1. bilayer of WSSe (S-W-Se from the bottom) in AbA BcB stacking, sites lettered from the bottom, anions in capitals: LDA (remark: not checked against measurements) vdW gap d_vdW (atomic plane to atomic plane) 2.972 Å, potential step ΔV (upper minus lower vacuum) 1222.0 mV, interlayer shear mode frequency in the rigid-layer approximation 19.2 cm^-1, rigid-layer breathing mode frequency 28.0 cm^-1